Simulation summary

Formula & Case & Theory & Remark & E$_{seg}$ at the most stable site, relative to a bulk TiSi$_{2}$ interstitial site (negative = bound) [eV] \\
\hline
interstitial H at the metastable form of the coincidence interface of C54 TiSi2(001) with N-terminated wurtzite AlN(000-1) & one solute atom per 0.79 nm², matched at 4:9 surface cells, rotated by 0.1°, AlN strained by 2.5% and 1.9%, with a the shortest axis and c the longest & r2SCAN & not checked against measurements; an idealized interface, with no sites tried inside the AlN; the clean interface may be only metastable & -0.91 \\
B_i at the C54-TiSi$_{2}$(001)/TiN(111) CSL interface (Ti-terminated TiN) & 1.38 nm² per solute atom, 7:19 coincidence of surface unit cells, 4.2° in-plane rotation, strain in TiN of -3.1% and -3.6%, a-axis shortest and c-axis longest & r2SCAN & not checked against measurements; an idealized interface, with no sites tried inside the TiN; may not be fully relaxed; the host has moments that may be an artifact; the interface was relaxed in a higher electronic state & -1.21 \\
interstitial N at the coincidence interface of C54 TiSi2(001) with Ru(0001) & one solute atom every 0.79 nm², ruthenium strained 2% and 1.4% to fit a 1:3 ratio of surface cells at 29.9° rotation, in the setting with a shortest and c longest & r2SCAN & not checked against measurements; an idealized interface, with no sites tried inside the Ru & -0.33 \\
interstitial B at the coincidence interface of C54 TiSi2(001) with Si-terminated 3C-SiC(111) & one solute atom per 0.59 nm², matched at 3:7 surface cells, rotated by 10.7°, SiC strained by 1.6% and 1%, with a the shortest axis and c the longest & PBEsol & not checked against measurements; an idealized interface, with no sites tried inside the SiC & -0.32 \\
interstitial C at the coincidence interface of C54 TiSi2(001) with Ta-terminated WC-type TaN(0001) & 1.38 nm² per solute atom, 7:19 coincidence of surface unit cells, 4.2° in-plane rotation, strain in TaN of -1.2% and -1.8%, a-axis shortest and c-axis longest & RPBE & not checked against measurements; an idealized interface, with no sites tried inside the TaN & -2.08 \\
interstitial C at the (101) twin boundary in C54 TiSi2 & one solute atom per 0.80 nm², with a the shortest axis and c the longest & PBEsol & not checked against measurements & -0.94 \\
interstitial N at the coincidence interface of C54 TiSi2(001) with two sheets of graphene & one solute atom per 0.59 nm², matched at 1:4 surface cells, rotated by 0.1°, graphene strained by -2.8% and -3.4%, with a the shortest axis and c the longest & r²SCAN+rVV10 & not checked against measurements; an idealized interface, with no sites tried inside the graphene & -1.93 \\